{"formula": "Zr2Se3", "sg": "No. 163", "xc": "DFT-r2SCAN", "Zr 4d partial density of states at the Fermi level per eV per Zr atom": 0.87, "Se 4p partial density of states at the Fermi level per eV per Se atom": 0.083}
{"formula": "Rh3Tl2S2", "sg": "No. 166", "xc": "DFT-r2SCAN", "DOS(EF) [per eV per atom]": 0.58}
{"formula": "GdSb2", "sg": "No. 64", "xc": "r2SCAN+rVV10", "Sb–Sb nearest-neighbor distance [angstrom]": 2.83, "NN Gd–Sb separation [angstrom]": 3.10}
{"formula": "SrSeS2", "sg": "No. 15", "xc": "r2SCAN+rVV10 shifted to the HSE06 gap", "theoretical energy difference ΔE (absorption onset minus band gap) [eV]": 0.13, "direct-transition absorption onset at α = 10 × 10⁴ cm⁻¹ [eV]": 2.30, "direct contribution to the absorption coefficient at 589 nm [per μm]": 6.8, "ideal solar cell efficiency for a 0.5 μm thick absorber with direct absorption only [%]": 25.3}
{"formula": "HfAgZn14", "sg": "No. 38", "xc": "DFT-r2SCAN", "DOS(EF) [per eV per atom]": 0.24}
{"formula": "Fe7Ni2", "sg": "P-3m1", "xc": "DFT-r2SCAN", "net magnetization [μ_B/atom]": 2.37}
{"formula": "YAg4Al8", "sg": "No. 139", "xc": "DFT-r2SCAN", "imaginary part of the dielectric constant due to interband transitions at 0.5 eV": 79, "imaginary part of the dielectric constant due to interband transitions at 0.75 eV": 60, "imaginary part of the dielectric constant due to interband transitions at 1 eV": 49, "imaginary part of the dielectric constant due to interband transitions at 1.25 eV": 44, "imaginary part of the dielectric constant due to interband transitions at 1.5 eV": 37, "imaginary part of the dielectric constant due to interband transitions at 2 eV": 35}
{"formula": "La2IrCu", "sg": "Amm2", "xc": "DFT-r2SCAN", "elastic stiffness constant C44 [GPa]": 16.8, "elastic stiffness constant C55 [GPa]": 30.4, "elastic stiffness constant C66 [GPa]": 18.8}
{"formula": "C22H40N10O8", "sg": "No. 2", "xc": "r2SCAN+rVV10", "mean atomic volume [A^3/atom]": 8.5}
{"formula": "La2PtAu3", "sg": "No. 25", "xc": "DFT-r2SCAN", "unscreened Drude plasma energy [eV]": 4.52, "lowest of the three principal unscreened plasma energies [eV]": 3.93, "energy of the lowest plasmon mode [eV]": 10.77, "−ε′/ε″ (633 nm)": 0.17, "total solar absorptance of an opaque surface [%]": 46, "daylight transmittance of a 10 nm film [%]": 43}
{"formula": "Sr12Ti8O27", "sg": "No. 2", "xc": "r2SCAN+U", "average Bader volume per Sr atom [Å³]": 16.3, "average Bader volume per Ti atom [Å³]": 7.1, "average Bader volume per O atom [Å³]": 13.9}
{"formula": "Mn2RuSi", "sg": "No. 216", "xc": "DFT-r2SCAN", "E_f [eV per atom]": -0.37}
{"formula": "Eu2Au3Al4Si2", "sg": "No. 65", "xc": "DFT-r2SCAN", "worst-axis resistivity scaling figure of merit ρ0 × λ [×10⁻¹⁶ Ω m²]": 28.5}
{"formula": "ZrAuB", "sg": "Cmcm", "xc": "DFT-r2SCAN", "DOS(EF) [per eV per atom]": 0.25}
{"formula": "Sc6NiSe2", "sg": "P-62m", "xc": "DFT-r2SCAN", "NN Sc–Ni separation [angstrom]": 2.59, "NN Sc–Se separation [angstrom]": 2.87}
{"formula": "BaLa2Ag2In2", "sg": "No. 166", "xc": "DFT-r2SCAN", "DOS(EF) [per eV per atom]": 0.68}